An O atom (bonded to 1 In, 1 Ga and 1 Zn; 3.76 Å from the defect) at an O vacancy (charge +2; the missing O was bonded to 2 In, 1 Ga and 1 Zn; nearest metals Zn at 2.0 Å, In at 2.4 Å, Ga at 2.6 Å, In at 2.8 Å and Zn at 3.2 Å) in amorphous InGaZnO4 (cooled at 3 K/ps) was studied in r²SCAN (remark: such values missed their lab check; a learned potential made the glass; the sign means little, as η is near 1), where its electric quadrupole coupling constant C_Q of the O-17 nucleus equals 3.51 MHz and its asymmetry parameter of the nuclear quadrupole interaction equals 0.95.